Computed values

Task: estimate the HSE06 result for KGeH3 (R3m).
Answer: calculated smallest valence-to-conduction band gap at the same k-point 2.945 eV and hole effective mass m_h* harmonically averaged over directions 0.535 m_e

Q: What does PBEsol give for ordered PtS1.75Te0.25 (R3m) (keeping the Mo4S7Te lattice) (remark: doubtful: the gap is so narrow that the bands may be crossed or inverted)?
A: The calculated smallest valence-to-conduction band gap at the same k-point is 0.245 eV.

Task: estimate the HSE06 result for AlGaTe3 (Cc) (-2% biaxial strain in the (100) plane).
Answer: calculated smallest valence-to-conduction band gap at the same k-point 1.464 eV, E_strain 4.943 meV/atom and average in-plane stress (tensile positive) -1.301 GPa

Task: estimate the mBJ result for monoclinic BaCO3 (P2_1/m) (at p = 4 GPa).
Answer: calculated smallest valence-to-conduction band gap at the same k-point 6.709 eV

Task: estimate the rSCAN result for Hg2AlBiO6 (R3).
Answer: calculated smallest valence-to-conduction band gap at the same k-point 0.340 eV

Q: What does PBEsol+D3 give for BaHgNaSb (F-43m) (keeping the NaCaHgSb lattice)?
A: The calculated smallest valence-to-conduction band gap at the same k-point is 0.585 eV.

Task: estimate the LDA result for ordered Cd0.5Hg0.25Zn0.25S (P-4m2).
Answer: calculated smallest valence-to-conduction band gap at the same k-point 0.570 eV

Q: What does optB88-vdW give for Cd5MgS4Se2 (Cm)?
A: The calculated smallest valence-to-conduction band gap at the same k-point is 1.081 eV.

Q: What does DD-PBE0 give for anatase O2Ti (I4_1/amd) (uniaxial strain ε = +1.5% along [100])?
A: The calculated smallest valence-to-conduction band gap at the same k-point is 3.883 eV.
In experiments on unstrained O2Ti (anatase, I41/amd), the smallest direct gap is 3.5 eV.

Task: estimate the r2SCAN result for GeSi2 (P3m1) (+1.2% uniaxial strain along [0001]).
Answer: calculated smallest valence-to-conduction band gap at the same k-point 1.590 eV

Q: What does SCAN give for AlBiGaIn2P3 (Cm) (remark: doubtful: the gap is so narrow that the bands may be crossed or inverted)?
A: The calculated smallest valence-to-conduction band gap at the same k-point is 0.105 eV.

Q: What does GW (G0W0 from r2SCAN) give for InGa2BN4 (R3m)?
A: The calculated smallest valence-to-conduction band gap at the same k-point is 2.047 eV.

Q: What does r2SCAN+SOC give for In3N7Sc4 (R3m) (uniaxial strain ε = -1.5% along [0001])?
A: The calculated smallest valence-to-conduction band gap at the same k-point is 1.813 eV.

Task: estimate the HSE06 result for SSc2Se2 (Immm) (+1.5% equibiaxial strain in (001)).
Answer: calculated smallest valence-to-conduction band gap at the same k-point 2.064 eV

Task: estimate the HSE06 result for In2O6TiZn (R3) (uniaxial strain ε = -1.5% along [0001]).
Answer: calculated smallest valence-to-conduction band gap at the same k-point 4.220 eV

Task: estimate the PBEsol result for Al2Ba2O6Sr (C2/m).
Answer: calculated smallest valence-to-conduction band gap at the same k-point 2.722 eV

Q: What does LDA give for BrC2NO (P-1) (at p = 3 GPa)?
A: The calculated smallest valence-to-conduction band gap at the same k-point is 2.424 eV.

Task: estimate the PBEsol result for cubic spinel Ga2O4Zn (at p = 1.5 GPa).
Answer: calculated smallest valence-to-conduction band gap at the same k-point 2.718 eV

Q: What does HSE06 give for AsGa3PSb (Cm)?
A: The calculated smallest valence-to-conduction band gap at the same k-point is 1.181 eV.

Task: estimate the HSE06 result for CdIn4P4Se (R3m) (under +2.4% shear between [1-100] and [11-20]).
Answer: calculated smallest valence-to-conduction band gap at the same k-point 1.144 eV, E_strain 1.654 meV/atom and tangential stress 0.839 GPa

Task: estimate the DD-RSH-CAM result for Br6GaGeRb (P312) (keeping the RbScGeBr6 lattice).
Answer: calculated smallest valence-to-conduction band gap at the same k-point 4.457 eV

Task: estimate the HSE06 result for TiRuAl2 (F-43m).
Answer: calculated smallest valence-to-conduction band gap at the same k-point 0.864 eV

Task: estimate the r2SCAN result for CdO6P2 (P-31m).
Answer: calculated smallest valence-to-conduction band gap at the same k-point 5.420 eV

Task: estimate the HSE06 result for ordered Ge0.25Si0.75C (P-4m2) (uniaxial strain ε = +3% along [001]).
Answer: calculated smallest valence-to-conduction band gap at the same k-point 2.474 eV